| compound | space group | theory | result |
|---|---|---|---|
| TaRuPt2 | P4/mmm | r²SCAN | Ta 5d projected DOS at the Fermi level (states/eV per Ta atom) 0.22; Ru 4d projected DOS at the Fermi level (states/eV per Ru atom) 1.02; Pt 5d projected DOS at the Fermi level (states/eV per Pt atom) 0.61 |
| CaTiSeO6 | P-31c | r²SCAN | energy above the convex hull 113 meV atom⁻¹; cohesive energy of the solid 5.13 eV atom⁻¹; crystal density 4.05 g/cm3 |